Simulation summary

Calculations on Zr(CH3)I3 on aluminum-terminated D0₂₃-structured ZrAl3(110) with rev-vdW-DF2 yield a length of the Zr–H bond in the adsorbed state of 2.28 Å and a longest intra-adsorbate Zr-I bond length of 2.97 Å.